First-principles data

potassium gadolinium beryllium sulfide KGdBeS₃ (Cmcm) by r2SCAN meta-GGA => heat of formation -1.77 eV atom⁻¹
potassium neptunium zirconium sulfide K₂NpZr₂S₆ (C2/m) by r²SCAN+rVV10 => unscreened plasma frequency 1.56 eV, RMS Fermi velocity 2.49 ×10⁵ m/s, product of electrical resistivity ρ and carrier mean free path λ 55.4 ×10⁻¹⁶ Ω m², lowest Drude plasma frequency 0.59 eV, plasma frequency along the direction where it is highest 1.92 eV, resistivity–mean free path product along the best axis 37.3 ×10⁻¹⁶ Ω m²
yttrium indium germanide YInGe (Cmcm) by r2SCAN meta-GGA => In–Ge nearest-neighbor distance 2.94 angstrom, Y–Ge nearest-neighbor distance 2.98 angstrom
intermetallic Ca₄Al (Ibam) by r2SCAN meta-GGA => magnetization M 0.08 μB per atom